Computed values

amorphous Al2O3 surface bearing 7.2 OH groups per nm², reaction BCl3 → BCl2* + Cl*, lateral cell area 1.11 nm², under 10 Pa of gas by transition-state theory on rev-vdW-DF2//r²SCAN+rVV10 (remark: this method missed its lab check on sticking probabilities; includes a surface proton's move; one patch of a glass that a learned potential made; other bonds change too; the product can fall back, so it assumes a further step that takes 1 s; the slab has a lower form) -> log10 of the site-normalized net reaction rate in s⁻¹ at 150 °C, with competing channels neglected -3.5, log10 of the site-normalized net reaction rate in s⁻¹ at 250 °C, with competing channels neglected -2.8, log10 of the site-normalized net reaction rate in s⁻¹ at 350 °C, with competing channels neglected -3.6, log10 of the site-normalized net reaction rate in s⁻¹ at 450 °C, with competing channels neglected -4.9